DFT results

dissociation of adsorbed N<sub>2</sub>H<sub>4</sub> into 2 adsorbed NH<sub>2</sub> on Ru(0001) with 2.9 preadsorbed CH<sub>2</sub>CHCH<sub>2</sub> per nm², in-plane cell area 1.02 nm²
functional: harmonic transition-state theory on r2SCAN+rVV10//rev-vdW-DF2
remark: the same calculation in rev-vdW-DF2 missed its lab check on clean surfaces' barriers; any barrier to entering the layer is left out
log10 γ (reaction probability per gas-phase collision with the surface, no blocking by the layer, 300 °C): 0.0

reaction Ir(CH2CHCHCH2)(Cp)* → Ir(cyclo[CCHCHCHCH])(CH2CHCHCH2)* + H* on Ir(111) precovered with 5.6 NH per nm², in-plane cell area 1.61 nm²
functional: harmonic transition-state theory on rev-vdW-DF2
remark: this method missed its lab check on clean surfaces' barriers; the layer has a lower arrangement that the search missed; counts from the reactant's rearranged layer; the top may be too high, as its layer is in a higher form than the reactant's; the search may have missed a lower arrangement of the layer; any barrier to entering the layer is left out; may be too fast, as any rise to the separated fragments isn't counted
log10 γ (reaction probability per gas-phase collision with the surface, no blocking by the layer, 300 °C): -2.3

SiH<sub>2</sub>I<sub>2</sub>* scission to SiHI<sub>2</sub>* + H* on Si-terminated PtSi (011) (axis convention b < a < c) precovered by 17.7 Pt nm⁻², in-plane cell area 1.58 nm²
functional: harmonic transition-state theory on r2SCAN+rVV10//rev-vdW-DF2
remark: the same calculation in rev-vdW-DF2 missed its lab check on clean surfaces' barriers; the saddle is mainly another motion than the bond's breaking
log₁₀ of the surface reaction probability per collision from the gas phase at 300 °C: 0.0

the reaction H2O* → OH* + H* on Mo(110) precovered with 5.3 Cl per nm², 1.12 nm² cell
functional: harmonic transition-state theory on RPBE//rev-vdW-DF2
remark: any barrier to entering the layer is left out
log10 γ (reaction probability per gas-phase collision with the surface, no blocking by the layer, 300 °C): -9.4

HF* → F* + H* step on Si-terminated Mo<sub>3</sub>Si(110) carrying a preadsorbed fluorine density of 17.7 per nm², in-plane cell area 1.35 nm²
functional: harmonic transition-state theory on rev-vdW-DF2
remark: this method missed its lab check on clean surfaces' barriers; the barrier may be too high, as the path starts above the reactants' lowest state; the surface itself rearranges; the layer rearranges into a higher form than its reference, and a lower one may exist
log10 γ (reaction probability per gas-phase collision with the surface, no blocking by the layer, 300 °C): -18.4

the reaction Ru(acac)2(CO)2* → Ru(acac)(CO)2* + acac* on Al-terminated RuAl(100) precovered with 2.5 CH3 per nm², 1.61 nm² cell, acac: acetylacetonate
functional: harmonic transition-state theory on r2SCAN+rVV10//rev-vdW-DF2
remark: the same calculation in rev-vdW-DF2 missed its lab check on clean surfaces' barriers; any barrier to entering the layer is left out; may be too fast, as any rise to the separated fragments isn't counted
log10 γ (reaction probability per gas-phase collision with the surface, no blocking by the layer, 300 °C): 0.0

the reaction Si2H6* → 2 SiH3* on Si-terminated TaSi2(10-12) precovered with 6.5 I per nm², 1.53 nm² cell
functional: harmonic transition-state theory on rev-vdW-DF2
remark: this method missed its lab check on clean surfaces' barriers; the surface itself rearranges; the layer rearranges into a higher form than its reference, and a lower one may exist; the search may have missed a lower arrangement of the layer; any barrier to entering the layer is left out; no saddle, and the path may rise further
log10 γ (reaction probability per gas-phase collision with the surface, no blocking by the layer, 300 °C): -17.1

reaction Rh(hfac)(CO)2* → Rh(CO)2* + hfac* on Rh(211) precovered with 5.6 NH per nm², 1.78 nm² cell, hfac: hexafluoroacetylacetonate
functional: harmonic transition-state theory on RPBE//rev-vdW-DF2
remark: a lower path may have been missed; may be too fast, as any rise to the separated fragments isn't counted; DFT didn't follow the whole path
log10 γ (reaction probability per gas-phase collision with the surface, no blocking by the layer, 300 °C): -9.8

reaction NiCp(NO)* → Ni(cyclo[CCHCHCHCH])(NO)* + H* on Ni-terminated δ-Ni2Si(100) (axes b < a < c) precovered with 3.8 Cl per nm², in-plane cell area 1.05 nm²
functional: harmonic transition-state theory on optB88-vdW//rev-vdW-DF2
remark: the same calculation in rev-vdW-DF2 missed its lab check on clean surfaces' barriers; the layer rearranges into a higher form than its reference, and a lower one may exist; no saddle was found on the path; may be too fast, as any rise to the separated fragments isn't counted
log10 γ (reaction probability per gas-phase collision with the surface, no blocking by the layer, 300 °C): 0.0

Cl elimination from adsorbed SiH<sub>2</sub>Cl<sub>2</sub> to adsorbed SiH<sub>2</sub>Cl on Si-terminated RhSi(011) (MnP-type, lattice axes b < a < c) carrying 10.1 F/nm², in-plane cell area 1.58 nm²
functional: harmonic transition-state theory on r2SCAN+rVV10//rev-vdW-DF2
remark: the same calculation in rev-vdW-DF2 missed its lab check on clean surfaces' barriers; the layer has a lower arrangement that the search missed; the surface itself rearranges; counts from the reactant's rearranged layer; the top may be too high, as its layer is in a higher form than the reactant's; may include a further rebuilding of the surface; any barrier to entering the layer is left out; only an estimate, as no saddle converged
log10 γ (reaction probability per gas-phase collision with the surface, no blocking by the layer, 300 °C): -1.5

reaction Ni(dmap)2* → Ni(CH3N(CH3)CH2C(CH3)O)(dmap)* + H* on Al/Ni-terminated NiAl(110) precovered with 11.0 H per nm², 1.64 nm² cell, dmap: 1-dimethylamino-2-propoxide
functional: harmonic transition-state theory on RPBE//rev-vdW-DF2
remark: the saddle has no imaginary mode on a rigid slab; any barrier to entering the layer is left out; may be too fast, as any rise to the separated fragments isn't counted
log10 γ (reaction probability per gas-phase collision with the surface, no blocking by the layer, 300 °C): -22.8

CuCl* → Cu* + Cl*, θ-CuAl<sub>2</sub>(001), Al-terminated, 5.5 Cu·nm⁻² pre-adsorbed, in-plane cell area 1.46 nm²
functional: harmonic transition-state theory on optB88-vdW//rev-vdW-DF2
remark: the same calculation in rev-vdW-DF2 missed its lab check on clean surfaces' barriers; the layer has a lower arrangement that the search missed; the surface itself rearranges; the layer rearranges into a lower form than its reference; a lower path, on which other bonds change too, may exist
log₁₀ of the surface reaction probability per collision from the gas phase at 300 °C: 0.0

reaction Ni(CH2CHCH2)(Cp)* → Ni(CH2CHCH2)* + (Cp)* on Ni/Si-terminated NiSi(111) precovered with 7.8 Ni per nm², in-plane cell area 1.16 nm²
functional: harmonic transition-state theory on RPBE//rev-vdW-DF2
remark: only an estimate, as no saddle converged; may be too fast, as any rise to the separated fragments isn't counted
log₁₀ of the surface reaction probability per collision from the gas phase at 300 °C: 0.0

SiCl<sub>4</sub>* → SiCl<sub>3</sub>* + Cl* on the Si-terminated tetragonal MoSi<sub>2</sub>(112) surface with 4.0 N(CH<sub>3</sub>)<sub>2</sub>/nm² preadsorbed, in-plane cell area 1.24 nm²
functional: harmonic transition-state theory on RPBE//rev-vdW-DF2
remark: the barrier may be too low, as DFT didn't follow the whole path; may be too fast, as any rise to the separated fragments isn't counted
log10 γ (reaction probability per gas-phase collision with the surface, no blocking by the layer, 300 °C): -15.5

the reaction SiH3Cl* → SiH3* + Cl* on Si-terminated NbSi2(10-12) precovered with 3.9 N(CH3)2 per nm², 1.53 nm² cell
functional: harmonic transition-state theory on rev-vdW-DF2
remark: this method missed its lab check on clean surfaces' barriers; the layer rearranges into a higher form than its reference, and a lower one may exist; any barrier to entering the layer is left out; only an estimate, as no saddle converged
log10 γ (reaction probability per gas-phase collision with the surface, no blocking by the layer, 300 °C): -3.0

fragmentation of adsorbed Ti(CH<sub>3</sub>)Cl<sub>3</sub> into adsorbed Ti(CH<sub>3</sub>)Cl<sub>2</sub> and one chlorine adatom on the Si-terminated (111) face of C54 TiSi<sub>2</sub> precovered with iodine at an areal density of 5.9 atoms/nm², in-plane cell area 1.36 nm²
functional: harmonic transition-state theory on optB88-vdW//rev-vdW-DF2
remark: the same calculation in rev-vdW-DF2 missed its lab check on clean surfaces' barriers; the layer has a lower arrangement that the search missed; any barrier to entering the layer is left out; may be too fast, as any rise to the separated fragments isn't counted
log10 γ (reaction probability per gas-phase collision with the surface, no blocking by the layer, 300 °C): -3.2